First-principles data

We ran r²SCAN on HSE06 geometries on Ti on Al's site next to Y on Al's site in wurtzite AlN (P63mc) (charge 0, spin 1/2, about Cs symmetry, nucleus: Al with 4 N at 1.87 to 1.91 Å, 2.95 Å from the atom with the most spin, mean of 2 alike) (remark: the isotropic part lacks core polarization) and found that its isotropic ²⁷Al hyperfine coupling a is 3.03 MHz and its axial ²⁷Al hyperfine coupling b (A∥ = a + 2b) is 0.53 MHz.